{"formula": "F-containing a-SiO2 with 4.1 HF/nm² adsorbed (rearranged structure)", "case": "cell area 1.45 nm²", "xc": "r2SCAN+rVV10", "remark": "a rebuilt layer, which a real surface needn't reach; from a provisional projection; one patch of a glass that a learned potential made", "mean ICOHP per F–Si bond, added F with 1 Si neighbours [eV]": -9.09, "mean ICOBI per F–Si bond, added F with 1 Si neighbours": 0.68}
{"formula": "OH/H-terminated Si(100)-(2×1), one OH and one H per dimer with the OH all on one side of the row, with 2.5 OH per nm² replaced by F", "case": "cell area 1.18 nm²", "xc": "r2SCAN+rVV10", "remark": "from a provisional projection", "mean ICOHP per F–Si bond, added F with 1 Si neighbours [eV]": -7.95, "mean ICOBI per F–Si bond, added F with 1 Si neighbours": 0.65}
{"formula": "a rearranged form of amorphous Si3N4 with F and NH, after replacing 5.2 N per nm² by 3 F each", "case": "1.16 nm² cell", "xc": "r2SCAN+rVV10", "remark": "a rebuilt layer, which a real surface needn't reach; from a provisional projection; one patch of a glass that a learned potential made", "mean ICOHP per F–Si bond, added F with 1 Si neighbours [eV]": -9.00, "mean ICOBI per F–Si bond, added F with 1 Si neighbours": 0.67}